DFT results

Calculations on LaPt3Be2 intermetallic (P6/mmm) with DFT (PBEsol) yield a volume of 15.3 Å³/atom.